First-principles data

With HSE06 on r2SCAN geometries, we obtain for a Zn atom (neighbours O at 1.92, 1.93, 1.99 and 2.01 Å; nearest metal Zn at 3.00 Å; 4.71 Å from the defect) at an O vacancy holding one H (charge 0; as H on metal; the missing O was bonded to 3 In and 1 Ga; nearest metals Ga at 1.9 Å, In at 2.3 Å, In at 2.5 Å, In at 2.8 Å and In at 2.9 Å) in InGaZnO₄ (amorphous, low density, 5.53 g/cm³) (remark: not checked against measurements; a learned potential made the glass; the isotropic part lacks core polarization; this form is never the stable one in HSE06) a contact hyperfine coupling to the Zn-67 nucleus of -4.9 MHz, a principal ⁶⁷Zn HFCC (smallest in magnitude) of -4.6 MHz, a ⁶⁷Zn hyperfine tensor eigenvalue of second-largest magnitude of -4.8 MHz and a principal value of A(⁶⁷Zn) with the largest magnitude of -5.3 MHz. Calculations on a Zn atom (neighbours O at 1.88, 1.99, 2.10, 2.12 and 2.39 Å; H at 1.77 Å; nearest metal Ga at 2.70 Å; 1.77 Å from the defect) at an O vacancy holding two H (charge +1; as two H on metals; the missing O was bonded to 3 Ga and 1 Zn; nearest metals Ga at 1.8 Å, Ga at 2.0 Å, Ga at 2.4 Å, Zn at 2.5 Å and Ga at 3.5 Å) in amorphous In-Ga-Zn oxide (In:Ga:Zn = 1:4:1) with HSE06 on r2SCAN geometries (remark: a learned potential made the glass; the structure isn't a minimum in HSE06; the isotropic part lacks core polarization; this form is never the stable one in HSE06) yield a contact hyperfine coupling to the Zn-67 nucleus of -26.9 MHz, a principal ⁶⁷Zn HFCC (smallest in magnitude) of -5.5 MHz, a ⁶⁷Zn hyperfine tensor eigenvalue of second-largest magnitude of -28.6 MHz and a principal value of A(⁶⁷Zn) with the largest magnitude of -46.6 MHz. Calculations on a Zn atom (neighbours O at 1.95, 1.98, 2.04 and 2.10 Å; nearest metal Zn at 2.85 Å; 3.1 Å from the defect) at an O vacancy holding one H (charge 0; as H on metal; the missing O was bonded to 1 In and 2 Zn; nearest metals In at 1.6 Å, Zn at 2.2 Å, Zn at 2.4 Å, Zn at 3.1 Å and Ga at 3.4 Å) in amorphous In-Ga-Zn oxide (In:Ga:Zn = 1:1:2) with HSE06 on r2SCAN geometries (remark: not checked against measurements; a learned potential made the glass; it may ionize in a larger cell; the isotropic part lacks core polarization; this form is never the stable one in HSE06) yield a contact hyperfine coupling to the Zn-67 nucleus of 5.1 MHz, a principal ⁶⁷Zn HFCC (smallest in magnitude) of 4.9 MHz, a ⁶⁷Zn hyperfine tensor eigenvalue of second-largest magnitude of 5.0 MHz and a principal value of A(⁶⁷Zn) with the largest magnitude of 5.4 MHz. Calculations on a Zn atom (neighbours O at 1.95, 1.96, 1.97 and 2.08 Å; nearest metal Ga at 3.09 Å; 4.89 Å from the defect) at an O vacancy (charge +1; the missing O was bonded to 1 Ga and 3 Zn; nearest metals Ga at 1.8 Å, Zn at 2.1 Å, Zn at 2.7 Å, Ga at 2.8 Å and Zn at 3.1 Å) in amorphous Ga-Zn-O with Ga:Zn = 1:1 with HSE06 on r2SCAN geometries (remark: not checked against measurements; a learned potential made the glass; the isotropic part lacks core polarization; this form is never the stable one in HSE06) yield a contact hyperfine coupling to the Zn-67 nucleus of 11.0 MHz, a principal ⁶⁷Zn HFCC (smallest in magnitude) of 10.2 MHz, a ⁶⁷Zn hyperfine tensor eigenvalue of second-largest magnitude of 10.4 MHz and a principal value of A(⁶⁷Zn) with the largest magnitude of 12.4 MHz. With HSE06 on r2SCAN geometries, we obtain for a Zn atom (neighbours O at 1.90, 1.96, 1.98 and 2.05 Å; nearest metal Zn at 2.84 Å; 4.66 Å from the defect) at interstitial H (charge 0; as H on metal; nearest metals Zn at 1.6 Å, In at 2.2 Å, Ga at 2.5 Å, Ga at 3.1 Å and Ga at 3.2 Å) in a-InGaZnO (In:Ga:Zn = 1:3:2) (remark: a learned potential made the glass; the structure isn't a minimum in HSE06; the isotropic part lacks core polarization; this form is never the stable one in HSE06) a contact hyperfine coupling to the Zn-67 nucleus of -15.5 MHz, a principal ⁶⁷Zn HFCC (smallest in magnitude) of -11.0 MHz, a ⁶⁷Zn hyperfine tensor eigenvalue of second-largest magnitude of -15.7 MHz and a principal value of A(⁶⁷Zn) with the largest magnitude of -19.8 MHz. Calculations on a Zn atom (neighbours O at 1.90, 1.91, 1.92 and 2.43 Å; nearest metal Ga at 2.96 Å; 4.39 Å from the defect) at an O vacancy (charge +1; the missing O was bonded to 3 Ga; nearest metals Ga at 1.6 Å, Ga at 1.9 Å, Ga at 2.4 Å, Zn at 3.5 Å and Zn at 3.7 Å) in amorphous Ga-Zn-O with Ga:Zn = 1:2 with LAK on r2SCAN geometries (remark: not checked against measurements; a learned potential made the glass; the isotropic part lacks core polarization; this form is never the stable one in HSE06) yield a contact hyperfine coupling to the Zn-67 nucleus of 7.5 MHz, a principal ⁶⁷Zn HFCC (smallest in magnitude) of 6.6 MHz, a ⁶⁷Zn hyperfine tensor eigenvalue of second-largest magnitude of 7.2 MHz and a principal value of A(⁶⁷Zn) with the largest magnitude of 8.7 MHz. With HSE06 on r2SCAN geometries, we obtain for a Zn atom (neighbours O at 1.93, 1.93 and 1.94 Å; nearest metal Zn at 2.88 Å; 1.83 Å from the defect) at an O vacancy (charge +1; the missing O was bonded to 4 Zn; nearest metals Zn at 1.8 Å, Zn at 2.1 Å, Zn at 2.3 Å, Zn at 2.5 Å and Zn at 3.4 Å) in amorphous Ga-Zn-O with Ga:Zn = 1:5 (remark: not checked against measurements; a learned potential made the glass; the isotropic part lacks core polarization; this form is never the stable one in HSE06) a contact hyperfine coupling to the Zn-67 nucleus of 96.0 MHz, a principal ⁶⁷Zn HFCC (smallest in magnitude) of 88.0 MHz, a ⁶⁷Zn hyperfine tensor eigenvalue of second-largest magnitude of 91.0 MHz and a principal value of A(⁶⁷Zn) with the largest magnitude of 109 MHz. With r2SCAN, we obtain for a Zn atom (neighbours O at 1.91, 1.99, 2.04 and 2.18 Å; H at 1.73 Å; nearest metal Zn at 2.84 Å; 1.73 Å from the defect) at interstitial H (charge 0; as H on metal; nearest metals Zn at 1.7 Å, Zn at 1.8 Å, Zn at 2.9 Å, Zn at 3.2 Å and Zn at 3.2 Å) in amorphous In-Zn-O with In:Zn = 1:5 (remark: a learned potential made the glass; the isotropic part lacks core polarization; this form is never the stable one in HSE06) a contact hyperfine coupling to the Zn-67 nucleus of -23.9 MHz, a principal ⁶⁷Zn HFCC (smallest in magnitude) of -8.4 MHz, a ⁶⁷Zn hyperfine tensor eigenvalue of second-largest magnitude of -25.9 MHz and a principal value of A(⁶⁷Zn) with the largest magnitude of -37.5 MHz. With HSE06 on r2SCAN geometries, we obtain for a Zn atom (neighbours O at 1.92, 2.03 and 2.06 Å; H at 1.70 Å; nearest metal Zn at 3.16 Å; 1.7 Å from the defect) at an O vacancy holding one H (charge 0; as H on metal; the missing O was bonded to 4 Zn; nearest metals Zn at 2.0 Å, Zn at 2.0 Å, Zn at 2.0 Å, Zn at 2.2 Å and Zn at 3.2 Å) in amorphous In-Ga-Zn oxide (In:Ga:Zn = 1:3:6) (remark: not checked against measurements; a learned potential made the glass; it may ionize in a larger cell; the isotropic part lacks core polarization; this form is never the stable one in HSE06) a contact hyperfine coupling to the Zn-67 nucleus of 27.9 MHz, a principal ⁶⁷Zn HFCC (smallest in magnitude) of 26.0 MHz, a ⁶⁷Zn hyperfine tensor eigenvalue of second-largest magnitude of 26.1 MHz and a principal value of A(⁶⁷Zn) with the largest magnitude of 31.6 MHz. Calculations on a Zn atom (neighbours O at 1.97, 1.98, 2.03 and 2.11 Å; nearest metal Zn at 2.90 Å; 3.22 Å from the defect) at interstitial H (charge 0; as H on metal; nearest metals Zn at 1.8 Å, Zn at 1.8 Å, In at 3.0 Å, In at 3.1 Å and Zn at 3.2 Å) in amorphous In-Zn oxide (In:Zn = 1:2) with HSE06 on r2SCAN geometries (remark: a learned potential made the glass; the structure isn't a minimum in HSE06; the isotropic part lacks core polarization; this form is never the stable one in HSE06) yield a contact hyperfine coupling to the Zn-67 nucleus of -6.1 MHz, a principal ⁶⁷Zn HFCC (smallest in magnitude) of -5.7 MHz, a ⁶⁷Zn hyperfine tensor eigenvalue of second-largest magnitude of -6.1 MHz and a principal value of A(⁶⁷Zn) with the largest magnitude of -6.5 MHz. With LAK on r2SCAN geometries, we obtain for a Zn atom (neighbours O at 1.93, 1.93 and 2.08 Å; nearest metal Ga at 2.81 Å; 2.14 Å from the defect) at an O vacancy holding one H (charge 0; as H on metal; the missing O was bonded to 2 Ga and 1 Zn; nearest metals Ga at 1.6 Å, Zn at 2.1 Å, Ga at 2.3 Å, Ga at 3.1 Å and Zn at 3.1 Å) in a-InGaZnO (In:Ga:Zn = 1:2:1) (remark: not checked against measurements; a learned potential made the glass; the isotropic part lacks core polarization; this form is never the stable one in HSE06) a contact hyperfine coupling to the Zn-67 nucleus of 216 MHz, a principal ⁶⁷Zn HFCC (smallest in magnitude) of 204 MHz, a ⁶⁷Zn hyperfine tensor eigenvalue of second-largest magnitude of 208 MHz and a principal value of A(⁶⁷Zn) with the largest magnitude of 237 MHz. Calculations on a Zn atom (neighbours O at 1.90, 1.93, 2.06 and 2.33 Å; H at 1.99 Å; nearest metal Zn at 2.89 Å; 1.99 Å from the defect) at interstitial H (charge 0; as H on metal; nearest metals Zn at 1.7 Å, Zn at 2.0 Å, Zn at 2.5 Å, In at 2.6 Å and Zn at 3.0 Å) in a-InGaZnO (In:Ga:Zn = 5:1:6) with r2SCAN (remark: a learned potential made the glass; the structure isn't a minimum in HSE06; the isotropic part lacks core polarization; this form is never the stable one in HSE06) yield a contact hyperfine coupling to the Zn-67 nucleus of -24.2 MHz, a principal ⁶⁷Zn HFCC (smallest in magnitude) of -18.5 MHz, a ⁶⁷Zn hyperfine tensor eigenvalue of second-largest magnitude of -23.1 MHz and a principal value of A(⁶⁷Zn) with the largest magnitude of -31.0 MHz. With r2SCAN, we obtain for a Zn atom (neighbours O at 1.99, 2.02, 2.03 and 2.07 Å; H at 2.06 Å; nearest metal Zn at 2.92 Å; 2.06 Å from the defect) at interstitial H (charge 0; as H on metal; nearest metals Zn at 2.0 Å, Zn at 2.1 Å, Ga at 2.8 Å, Zn at 2.9 Å and Ga at 3.0 Å) in a-InGaZnO (In:Ga:Zn = 2:2:1) (remark: a learned potential made the glass; the isotropic part lacks core polarization; this form is never the stable one in HSE06) a contact hyperfine coupling to the Zn-67 nucleus of -20.4 MHz, a principal ⁶⁷Zn HFCC (smallest in magnitude) of -12.4 MHz, a ⁶⁷Zn hyperfine tensor eigenvalue of second-largest magnitude of -22.3 MHz and a principal value of A(⁶⁷Zn) with the largest magnitude of -26.5 MHz. With r2SCAN, we obtain for a Zn atom (neighbours O at 1.94, 2.01, 2.03 and 2.14 Å; nearest metal In at 2.71 Å; 2.43 Å from the defect) at an O vacancy holding one H (charge 0; as H on metal; the missing O was bonded to 2 In, 1 Ga and 1 Zn; nearest metals Ga at 2.0 Å, In at 2.1 Å, In at 2.2 Å, Zn at 2.4 Å and In at 3.4 Å) in a-InGaZnO (In:Ga:Zn = 5:1:3) (remark: not checked against measurements; a learned potential made the glass; the isotropic part lacks core polarization; this form is never the stable one in HSE06) a contact hyperfine coupling to the Zn-67 nucleus of 50.5 MHz, a principal ⁶⁷Zn HFCC (smallest in magnitude) of 41.7 MHz, a ⁶⁷Zn hyperfine tensor eigenvalue of second-largest magnitude of 43.9 MHz and a principal value of A(⁶⁷Zn) with the largest magnitude of 65.8 MHz. With r2SCAN, we obtain for a Zn atom (neighbours O at 1.90, 1.96 and 1.96 Å; H at 1.71 Å; nearest metal Zn at 2.69 Å; 1.71 Å from the defect) at interstitial H (charge 0; as H on metal; nearest metals Zn at 1.7 Å, In at 2.0 Å, Zn at 2.7 Å, In at 2.8 Å and Zn at 3.2 Å) in amorphous In-Ga-Zn oxide (In:Ga:Zn = 1:1:4) (remark: a learned potential made the glass; the structure isn't a minimum in HSE06; the isotropic part lacks core polarization; this form is never the stable one in HSE06) a contact hyperfine coupling to the Zn-67 nucleus of -45.9 MHz, a principal ⁶⁷Zn HFCC (smallest in magnitude) of -38.7 MHz, a ⁶⁷Zn hyperfine tensor eigenvalue of second-largest magnitude of -40.3 MHz and a principal value of A(⁶⁷Zn) with the largest magnitude of -58.9 MHz. Calculations on a Zn atom (neighbours O at 1.87, 1.93 and 2.01 Å; nearest metal Zn at 3.00 Å; 2.25 Å from the defect) at an O vacancy (charge +1; the missing O was bonded to 1 In, 1 Ga and 2 Zn; nearest metals Ga at 2.0 Å, Zn at 2.1 Å, Zn at 2.3 Å, In at 2.6 Å and Ga at 3.3 Å) in a-InGaZnO (In:Ga:Zn = 3:1:2) with HSE06 on r2SCAN geometries (remark: not checked against measurements; a learned potential made the glass; the isotropic part lacks core polarization; this form is never the stable one in HSE06) yield a contact hyperfine coupling to the Zn-67 nucleus of 32.6 MHz, a principal ⁶⁷Zn HFCC (smallest in magnitude) of 27.0 MHz, a ⁶⁷Zn hyperfine tensor eigenvalue of second-largest magnitude of 29.0 MHz and a principal value of A(⁶⁷Zn) with the largest magnitude of 41.7 MHz.